First-principles data

1. monoclinic CaSr₂Ra₃Se₃Te₃ [No. 8]: r2SCAN hole mass (harmonic mean over directions) 0.495 m_e, highest zone-centre vibration of the computed cell 156.8 cm⁻¹, energy of mixing from RaSrSeTe and RaCaSeTe in the R3m structure 3.650 meV/atom
2. triclinic Ag₄S₃O₃ [No. 1]: r2SCAN (remark: doubtful: the gap is so narrow that the bands may be inverted) hole mass (harmonic mean over directions) 1.785 m_e
3. triclinic Zn₄SeS₃Br₄ [No. 1]: WC hole mass (harmonic mean over directions) 1.002 m_e
4. tetragonal Ca₂KRbAs₂ [No. 99]: PBEsol hole mass (harmonic mean over directions) 0.950 m_e, shear modulus (Hill average) 10.56 GPa, Young's modulus (Hill average) 27.49 GPa, elastic constant C11 47.34 GPa, elastic constant C12 4.26 GPa
5. rhombohedral Ga₄InAs₅ [No. 160]: AK13 hole mass (harmonic mean over directions) 0.200 m_e
6. trigonal GaIn₂N₃ [No. 164], lattice fixed to that of Sc₂GaN₃: PBEsol (remark: doubtful) hole mass (harmonic mean over directions) 0.582 m_e
7. orthorhombic Zn₅S₂Te₃ [No. 44]: MS1 hole mass (harmonic mean over directions) 0.361 m_e
8. Fr2AsCl5 [I4mm]: r2SCAN hole mass (harmonic mean over directions) 2.878 m_e
9. cubic PdScP [No. 216]: WC hole mass (harmonic mean over directions) 0.242 m_e, shear modulus (Hill average) 42.32 GPa, Young's modulus (Hill average) 114.5 GPa, elastic constant C11 162.1 GPa, elastic constant C12 114.2 GPa
10. Ca4NPTe [Cmcm]: SOGGA11 hole mass (harmonic mean over directions) 0.348 m_e
11. monoclinic TlSbF₆ [No. 12]: LDA hole mass (harmonic mean over directions) 2.042 m_e
12. orthorhombic Ga₂SrS₂Se₂ [No. 66]: SG4 hole mass (harmonic mean over directions) 0.734 m_e